When CN<sub>2</sub>NbTa<sub>2</sub> [#8] is calculated with hybrid DFT (HSE06), the enthalpy of formation is -0.96 eV/atom.